Q: What does r²SCAN linear response, Monte Carlo give for O$_6$V$_5$ (P$\bar{1}$, #2)?
A: The Néel temperature by linear response is 469 K.

Task: estimate the r²SCAN+U result for BFeO$_5$Sr$_2$ (Ima2, #46).
Answer: largest atomic moment 3.90 μB, magnetisation 0.00 T and lead of parallel spins over the best other order -202 meV per magnetic atom